First-principles data

r2SCAN gives Au3Y2La [No. 65] a calculated density of 10.34 g/cm3, a cohesive energy of the solid of 4.61 eV atom⁻¹ and a Fermi-level density of states of 0.61 per eV per atom.
r2SCAN+rVV10 gives Ge2Te3 [P-31m] a calculated density of 5.92 g/cm3, an energy relative to the most stable decomposition products of 19 meV/atom, a cohesive energy of the solid of 3.14 eV atom⁻¹ and a Fermi-level density of states of 0.39 per eV per atom.
r2SCAN predicts that Pd6As [No. 123] has a calculated density of 10.82 g/cm3, an energy relative to the most stable decomposition products of 9 meV/atom, a cohesive energy of the solid of 4.14 eV atom⁻¹ and a Fermi-level density of states of 0.57 per eV per atom.
r2SCAN gives ZrSi2 [No. 63] a calculated density of 4.87 g/cm3, an energy relative to the most stable decomposition products of -4 meV/atom, a cohesive energy of the solid of 5.67 eV atom⁻¹ and a Fermi-level density of states of 0.21 per eV per atom. In the lab, it shows a density of 4.88 g/cm³ (orthorhombic, theoretical density).